a (11-20)-oriented N2SiZn surface (R3m) (9.2 Å slab) was studied in DFT-PBE, where its CBM depth below vacuum equals 4.3 eV. Within DFT-PBE, a (100)-oriented Ge3SiSn2 surface (Imm2) (film thickness: 4.2 Å, termination: H) is found to have a CBM depth below vacuum of 3.7 eV.